Calculated properties

Calculations on the reaction Ru(PhEt)(chd)(g) + 16 N2O(g) → Ru(s) + C6H6(g) + 8 CO2(g) + 6 H2(g) + 16 N2(g) (PhEt: ethylbenzene, chd: 1,3-cyclohexadiene) with ωB97M(2) with measured sublimation enthalpies (remark: the same calculation in ωB97M-V missed its lab check) yield a ΔH(298 K) of reaction of -46.87 eV.